DFT results

interstitial oxygen near the interface of SiO₂ with Si₀.₅Ge₀.₅(001) pseudomorphically strained to Si, 0.8 Å into the Si₀.₅Ge₀.₅ from interface 2, 2 Si neighbours at charge 0, 2 Si at charge -2 / hybrid DFT (HSE06) (remark: one site in one model; the defect moves or rebonds away from this site; its depth differs with its charge) / net spin magnetic moment in charge state -2: 0.00 μ_B / d(O–Si), shortest bond of the O atom, q = -2: 1.619 angstrom / atomic charge of O in the intrinsic atomic orbital basis, charge state -2: -0.90 e
1T-SnSe₂ (monolayer, free-standing), defect: N adatom / hybrid DFT (HSE06) (remark: the same atoms are lower as another defect; such sites, shapes and spins missed their lab check) / net magnetic moment from spin at q = +2: 1 μ_B / d_NN(N–Se), q = +2: 1.81 angstrom / vertical height of N above the outermost atomic layer of the monolayer, charge state +2: 1.00 angstrom / Bader net charge on nitrogen in charge state +2: -0.87 e / net magnetic moment from spin at q = +1: 0.0 μ_B / d_NN(N–Se), q = +1: 1.67 angstrom
missing oxygen atom near the interface of o-HfO₂(100) on a-Al₂O₃, interface 2, depth 1.9 Å into a-Al₂O₃, 3 aluminum neighbors / hybrid DFT (HSE06) (remark: one site in one model) / net spin magnetic moment in charge state +2: 0.00 μ_B / shortest Al-Al distance across the vacancy in charge state +2: 4.22 angstrom
V_Si near the interface of HfO₂/SiO₂ on Si(001), interface 1: upper (001) face of Si next to SiO₂, distance into Si: 3.0 Å, site coordination: 4 Si / hybrid DFT (HSE06) (remark: one site in one model) / net spin magnetic moment in charge state -1: 1 μ_B / shortest Si-Si distance across the vacancy in charge state -1: 2.67 angstrom / largest atomic Hirshfeld spin population, on Si, charge state -1: 0.45 μ_B
F on N's site with added H near the interface of Al2O3 on GaN(0001), in the GaN, 6.2 Å away from interface 1 with Al₂O₃, gallium face (0001) / hybrid DFT (HSE06) (remark: one site in one model) / net spin magnetic moment in charge state +3: 0.00 μ_B
one B atom on free-standing single-layer 1H-MoS₂ bearing one top-face O-for-S substitution, site reached on approach from above / HSE06-D3(BJ) on r2SCAN+rVV10 geometries (remark: bonds of the sheet break open) / M_tot (spin): 1 μ_B / theoretical band gap at Γ for a periodic sheet of 81 atoms: 1.31 eV
one H atom on a free-standing trigonal prismatic (1H) WSe₂ monolayer with one top-plane Se atom removed, site reached on approach from above / HSE06-D3(BJ) on r2SCAN+rVV10 geometries / M_tot (spin): 1 μ_B / theoretical band gap at Γ for a periodic sheet of 80 atoms: 1.19 eV
an O vacancy with added 2 H near the interface of amorphous HfO2 on amorphous SiO2, 2.7 Å into the amorphous HfO2 from interface 1 / hybrid DFT (HSE06) (remark: one site in one model; the passivant doesn't stay bonded at the defect) / net spin magnetic moment in charge state +4: 0.00 μ_B
one B atom on free-standing monolayer h-BN with a four-atom hole (one N and its three neighbours) whose 6 rim atoms are replaced by O, at the transition state for passing through / HSE06-D3(BJ) on r2SCAN+rVV10 geometries (remark: the top is that of leaving the landing site, not of the opening itself; changing places with one of the sheet's atoms may be far easier) / M_tot (spin): 1 μ_B / theoretical band gap at Γ for a periodic sheet of 68 atoms: 1.91 eV
O vacancy near the interface of a-SiO₂ on ML MoS₂, interface 2, depth 3.5 Å into a-SiO₂, 2 silicon neighbors / HSE06+D3(BJ) (remark: one site in one model) / net spin magnetic moment in charge state +2: 0.00 μ_B / shortest Si-Si distance across the vacancy in charge state +2: 4.84 angstrom
O_i point defect near the interface of a-SiO₂ on a-InGaZnO₄, 3.7 Å deep in the amorphous InGaZnO₄ measured from interface #1, number of bonds: 1 to O for charge +2 e, 2 to Ga and 1 to In for charge -2 e / hybrid DFT (HSE06) (remark: one site in one model; its depth differs with its charge) / net spin magnetic moment in charge state +2: 2 μ_B / shortest bond distance from the O atom, to a neighboring O, charge state +2: 1.189 angstrom / atomic charge of O in the intrinsic atomic orbital basis, charge state +2: 0.00 e / largest atomic Hirshfeld spin population, on O, charge state +2: 1.04 μ_B
O_i point defect near the interface of a-HfO₂ on a-InGaZnO₄, 1.1 Å from interface 1 inside amorphous InGaZnO₄, coordinated by 1 Hf + 1 O + 1 Zn in the +2 charge state and by 2 In + 1 Zn in the -2 state / hybrid DFT (HSE06) (remark: one site in one model; the defect moves or rebonds away from this site) / net spin magnetic moment in charge state -2: 0.00 μ_B / d(O–Zn), shortest bond of the O atom, q = -2: 1.900 angstrom / atomic charge of O in the intrinsic atomic orbital basis, charge state -2: -1.03 e
Ru interstitial impurity inside a free-standing trigonal-prismatic (2H) MoS₂ monolayer / hybrid DFT (HSE06) (remark: the same atoms are lower as another defect; such sites, shapes and spins missed their lab check) / net magnetic moment from spin at q = -1: 1 μ_B / d_NN(Ru–Mo), q = -1: 2.20 angstrom / Bader net charge on ruthenium in charge state -1: 0.20 e
vacancy on the Ga site near the interface of SiO₂ and GaN (11̄00), 1.5 Å from the interface 2 plane, in GaN, coordinated to 4 N / hybrid DFT (HSE06) (remark: one site in one model) / net spin magnetic moment in charge state 0: 3 μ_B / shortest N-N distance across the vacancy in charge state 0: 3.51 angstrom / largest atomic Hirshfeld spin population, on N, charge state 0: 0.76 μ_B
zinc on the hafnium site near the interface of a-HfO₂ on a-InGa₃Zn₂O₈, interface 2, depth 5.6 Å into a-HfO₂, 7 oxygen neighbors / hybrid DFT (HSE06) (remark: one site in one model) / net spin magnetic moment in charge state 0: 0.00 μ_B / d(Zn–O), shortest bond of the Zn atom, q = 0: 1.918 angstrom / atomic charge of Zn in the intrinsic atomic orbital basis, charge state 0: 1.52 e
S-decorated V_O near the interface of SiO₂ on Si₀.₇₅Ge₀.₂₅(001) strained to match Si, 0.3 Å from interface 1 on the Si₀.₇₅Ge₀.₂₅ side / hybrid DFT (HSE06) (remark: one site in one model) / net spin magnetic moment in charge state 0: 0.00 μ_B / d(S–Si), shortest bond of the S atom, q = 0: 2.120 angstrom / atomic charge of S in the intrinsic atomic orbital basis, charge state 0: -0.37 e
1T-PtS₂ (monolayer, free-standing), defect: Pt adatom / hybrid DFT (HSE06) (remark: such sites, shapes and spins missed their lab check) / net magnetic moment from spin at q = +1: 1 μ_B / net magnetic moment from spin at q = 0: 0.0 μ_B / net magnetic moment from spin at q = -1: 1 μ_B / net magnetic moment from spin at q = -2: 0.0 μ_B
one C atom on free-standing monolayer h-BN with a four-atom hole (one B and its three neighbours), at the transition state for permeation / RPBE-D3(0) on r2SCAN+rVV10 geometries (remark: bonds of the sheet break open; the top is no saddle, but the path's highest minimum) / M_tot (spin): 2 μ_B
interfacial N dangling bond backed by three Ga, with H added, in Si₃N₄ on the polar faces of GaN, in the GaN, 1.0 Å away from interface 2 with Si₃N₄, nitrogen face (0001̄) / hybrid DFT (HSE06) (remark: one site in one model) / net spin magnetic moment in charge state 0: 0.00 μ_B
O vacancy defect near the interface of an amorphous SiO₂ film with a β-Ga₂O₃(010) substrate, interface 1, depth 1.5 Å into a-SiO₂, 2 silicon neighbors / hybrid DFT (HSE06) (remark: one site in one model) / net spin magnetic moment in charge state +2: 0.00 μ_B / shortest Si-Si distance across the vacancy in charge state +2: 4.72 angstrom
interstitial In near the interface of amorphous Al2O3 on amorphous InGa3Zn2O8, 5.7 Å into the amorphous InGa3Zn2O8 from interface 2, bonded to 6 O at charge +3, bonded to 1 In + 3 O at charge +1 / hybrid DFT (HSE06) (remark: one site in one model) / net spin magnetic moment in charge state +1: 0.00 μ_B / d(In–O), shortest bond of the In atom, q = +1: 2.217 angstrom / atomic charge of In in the intrinsic atomic orbital basis, charge state +1: 0.70 e
near-interface H interstitial in the nitrided SiO₂/4H-SiC(112̄0) stack, amorphous SiO₂ layer, 2.1 Å away from interface 1, bonded to 1 nitrogen when the charge is +1 and to 1 silicon when it is -1 / hybrid DFT (HSE06) (remark: one site in one model; its depth differs with its charge) / net spin magnetic moment in charge state +1: 0.00 μ_B / d(H–N), shortest bond of the H atom, q = +1: 1.032 angstrom / atomic charge of H in the intrinsic atomic orbital basis, charge state +1: 0.32 e
Ga dangling bond (backed by three N) with added SH near the interface of HfO2 on GaN(0001), in the GaN, 0.7 Å away from interface 1 with HfO₂, gallium face (0001) / hybrid DFT (HSE06) (remark: one site in one model; the passivant also bonds to other atoms; its depth differs with its charge) / net spin magnetic moment in charge state 0: 0.00 μ_B
nitrogen on the oxygen site near the interface of a-Al₂O₃ on a-InGaZn₄O₇, interface 1, depth 2.3 Å into a-Al₂O₃, 4 aluminum neighbors / hybrid DFT (HSE06) (remark: one site in one model) / net spin magnetic moment in charge state +3: 0.00 μ_B / d(N–O), shortest bond of the N atom, q = +3: 1.416 angstrom / atomic charge of N in the intrinsic atomic orbital basis, charge state +3: -0.20 e